unsupported 8-cation-layer ZrO2 (001) slab cleaved from the tetragonal P42/nmc phase, Miller indices referred to a 3.6 × 3.6 × 5.2 Å cell, 2 H2O adsorbed per 26 Å² surface cell on each side / r2SCAN+rVV10 (remark: not checked against measurements; it may have no barrier to the lower form; sensitive to the arrangement of H; only metastable; the k-mesh can miss a band edge) / mean IE of the two faces 6.53 eV / χ (mean of both faces) 2.21 eV / calculated band-gap energy (counting any surface states) 4.33 eV
a free-standing (001) film of 6 cation layers cut from tetragonal (P42/nmc) HfO2, indexed on a 3.6 × 3.6 × 5.2 Å cell, at -3% biaxial strain, bare / one-shot HSE06 on r2SCAN+rVV10 orbitals and geometries (remark: this method missed its lab check; the k-mesh can miss a band edge) / IP (bulk VBM, average of both sides) 9.00 eV
a free-standing (001) film of 6 cation layers cut from polar orthorhombic (Pca21) Hf0.5Zr0.5O2, polar axis c, Hf and Zr in alternate planes, at +1.5% biaxial strain, with 1 × (OH⁻ added on the positive face and H⁺ added on the negative face) per 27 Å² cell / r2SCAN+rVV10 (remark: the same calculation in HSE06 missed its lab check; sensitive to the arrangement of H; the k-mesh can miss a band edge) / bulk-referenced IP on the positive side of the polarization 6.89 eV / ionization energy from the bulk VBM at the negative polar surface 6.54 eV